First-principles data

Formula; Symmetry; Case; Theory; Bulk modulus B [GPa]
Cu2Be; P4122; no spin; r2SCAN; 147